crystal  symmetry  case  functional  remark  surface energy per unit area [J m⁻²]
double perovskite Ca2FeOsO6(010) surface  -  film 11.0 angstroms in thickness  DFT-r2SCAN  -  1.43
Ca2Pd4InSn(10-10) surface  P-3m1, No. 164  film 11.8 angstroms in thickness  SevenNet-l3i5 (machine-learned potential)  -  0.94
BaSrSi(100) surface  Pnma, No. 62  film 4.2 angstroms in thickness  r²SCAN+SOC  doubtful: it includes the strain energy of another functional's geometry  0.50
Co2PtAl3(110) surface  P4/mmm, No. 123  film 7.9 angstroms in thickness  HISS  doubtful: it includes the strain energy of another functional's geometry  0.95
CrB-type ScSi  Cmcm  (100) surface, 5.9 Å film  DFT-r2SCAN  -  1.95
β-PbO2(110) surface  P4_2/mnm, No. 136  film 7.1 angstroms in thickness  optB86b-vdW  doubtful: it includes the strain energy of another functional's geometry  0.86
Be2HgZnTe4  P3m1  (11-20) surface, 8.3 Å film  DFT-PBEsol  -  0.20
Mg3La4Ge(110) surface  P4/mmm, No. 123  film 8.3 angstroms in thickness  HSE12s  doubtful: it includes the strain energy of another functional's geometry  0.81
SrCa2Al(110) surface  P4mm, No. 99  film 10.9 angstroms in thickness  AM05  doubtful: it includes the strain energy of another functional's geometry  0.66
LaPdCuSn2(010) surface  P2_1/m, No. 11  film 6.7 angstroms in thickness  DFT-PBEsol  -  1.18
BaMg(110) surface  P4/mmm, No. 123  film 12.2 angstroms in thickness  HSE12s  doubtful: it includes the strain energy of another functional's geometry  0.42
BaAgP(11-20) surface  P6_3/mmc, No. 194  film 11.1 angstroms in thickness  r²SCAN+SOC  -  0.84
PbSnO3  R-3  (11-20) surface, 5.5 Å film  DFT (LDA)  doubtful: it includes the strain energy of another functional's geometry  0.80
Ag4Cu  P4/nmm  (100) surface, 5.7 Å film  HSE12  doubtful: it includes the strain energy of another functional's geometry  0.95
Sr4RhAg2(110) surface  C2/m, No. 12  film 4.4 angstroms in thickness  HSE12  doubtful: it includes the strain energy of another functional's geometry  0.53
CuPtSb(110) surface  F-43m, No. 216  film 8.6 angstroms in thickness  DFT-HSE06  doubtful: it includes the strain energy of another functional's geometry  0.93